compound	case	method	remark	result
hydroxylated monoclinic HfO2(001), with 7.6 bridging OH per nm², after adding 7.6 HF per nm²	one impact of a neutral 25 eV Ar atom, incident along the normal, aimed at a point 0.1 Å from the highest Hf atom, on a line that passes 0.70 Å from F at the top and 1.99 Å from H at the top, slab at 0 K, at the moment of the greatest force on the projectile	r2SCAN molecular dynamics	the total energy wasn't well conserved; one trajectory, not a mean	kinetic energy (KE) of the impinging particle 13.73 eV
Mo(110) covered by a half-monolayer O adlayer in threefold hollows, (2×1) periodicity	one impact of a neutral 35 eV Ar atom, perpendicular impact 0.1 Å from the topmost atom (O), trajectory 0.10 Å from O at +1.1 Å relative to the top and 1.65 Å from Mo at the top, substrate T = 0 K, depth referenced to the highest host atom, negative values above it	r2SCAN molecular dynamics	one trajectory, not a mean	E<sub>k</sub>(projectile) at t = 1 fs 35.02 eV; E<sub>k</sub>(projectile) at t = 6 fs 34.86 eV; E<sub>k</sub>(projectile) at t = 11 fs 33.23 eV; E<sub>k</sub>(projectile) at t = 16.1 fs 25.21 eV; E<sub>k</sub>(projectile) at t = 23.1 fs 9.00 eV; E<sub>k</sub>(projectile) at t = 52.8 fs 0.71 eV
F-passivated 2×1 Si(100) surface with each dimer atom capped by a single F	one impact of a neutral 25 eV F atom, normal incidence, aim point 0.1 Å from the highest-lying Si, line–atom distances 0.59 Å (F, 1.5 Å above top) and 0.10 Å (Si, at top), 0 K slab, depth = distance below the highest host atom, negative when above	r2SCAN molecular dynamics	one trajectory, not a mean	E<sub>k</sub>(projectile) at t = 24.9 fs 11.65 eV; E<sub>k</sub>(projectile) at t = 30.9 fs 9.16 eV; E<sub>k</sub>(projectile) at t = 85 fs 0.54 eV; E<sub>k</sub>(projectile) at t = 160 fs 0.39 eV; E<sub>k</sub>(projectile) at t = 329.3 fs 1.42 eV; E<sub>k</sub>(projectile) at t = 445.1 fs 0.32 eV
4H-polytype SiC(0001) with a full layer of H, one on each top Si atom	one impact of a neutral 25 eV Ar atom, normal incidence, aim point 0.1 Å from the highest-lying Si, line–atom distances 0.10 Å (H, 1.5 Å above top) and 0.10 Å (Si, at top), 0 K slab, depth = distance below the highest host atom, negative when above	r2SCAN molecular dynamics	one trajectory, not a mean	E<sub>k</sub>(projectile) at t = 1.2 fs 25.01 eV; E<sub>k</sub>(projectile) at t = 7.1 fs 24.87 eV; E<sub>k</sub>(projectile) at t = 13 fs 23.86 eV; E<sub>k</sub>(projectile) at t = 19 fs 19.44 eV; E<sub>k</sub>(projectile) at t = 22.4 fs 14.71 eV; E<sub>k</sub>(projectile) at t = 26.5 fs 10.78 eV
α-quartz SiO<sub>2</sub>(0001) with 9.7 geminal silanols/nm² and 5.6 added HF/nm²	one impact of a neutral 25 eV Ar atom, θ = 0°, aim point 0.1 Å from the topmost Si atom, impact parameters 0.63 Å to O at 3.1 Å above the top and 0.63 Å to H at 2.6 Å above the top, T = 0 K, depth positive below the host's topmost atom and negative above	r2SCAN molecular dynamics	the total energy wasn't well conserved; one trajectory, not a mean	E<sub>k</sub>(projectile) at t = 53.3 fs 4.92 eV; E<sub>k</sub>(projectile) at t = 121.3 fs 0.81 eV; E<sub>k</sub>(projectile) at t = 207.9 fs 0.93 eV; E<sub>k</sub>(projectile) at t = 294.7 fs 0.86 eV; E<sub>k</sub>(projectile) at t = 412 fs 0.90 eV
F- and NH-containing amorphous Si<sub>3</sub>N<sub>4</sub> after atomic rearrangement	one impact of a neutral 35 eV Ar atom, perpendicular incidence, target point 0.1 Å from the highest Si, line 0.69 Å from F lying 0.6 Å above the top and 0.10 Å from Si lying 0.8 Å below the top, substrate at 0 K, snapshot at the projectile's force maximum	r2SCAN molecular dynamics	the total energy wasn't well conserved; one trajectory, not a mean; a learned potential made the glass	kinetic energy (KE) of the impinging particle 19.54 eV
freestanding monolayer h-BN	one impact of a neutral 5 eV H atom, normal incidence, aimed 0.1 Å from the highest B atom, on a line passing 0.10 Å from an B at the top and 1.38 Å from an N at the top, slab at 0 K, depths below the host's highest atom, negative above it	r2SCAN molecular dynamics	one trajectory, not a mean	E<sub>k</sub>(projectile) at t = 0.3 fs 5.04 eV; E<sub>k</sub>(projectile) at t = 2.3 fs 5.01 eV; E<sub>k</sub>(projectile) at t = 4.4 fs 4.76 eV; E<sub>k</sub>(projectile) at t = 7 fs 0.86 eV; E<sub>k</sub>(projectile) at t = 7.4 fs 0.11 eV; E<sub>k</sub>(projectile) at t = 10.5 fs 3.84 eV
pristine Cu(111)	one impact of a neutral 25 eV O atom, incidence along the surface normal, lateral distance 0.71 Å to one Cu at the top and 1.90 Å to another Cu at the top, slab temperature 0 K, at peak projectile force	r2SCAN molecular dynamics	the total energy wasn't well conserved; one trajectory, not a mean	kinetic energy (KE) of the impinging particle 11.82 eV
free sheet of graphene	one impact of a neutral 50 eV Ar atom, incident along the normal, on a line that passes 0.76 Å from C at the top and 0.86 Å from C at the top, slab at 0 K, depths below the host's highest atom, negative above it	r2SCAN molecular dynamics	one trajectory, not a mean	E<sub>k</sub>(projectile) at t = 29.4 fs 6.01 eV; E<sub>k</sub>(projectile) at t = 43.2 fs 4.30 eV; E<sub>k</sub>(projectile) at t = 73.1 fs 3.46 eV; E<sub>k</sub>(projectile) at t = 101.5 fs 5.35 eV; E<sub>k</sub>(projectile) at t = 133.1 fs 8.37 eV; E<sub>k</sub>(projectile) at t = 153.3 fs 8.47 eV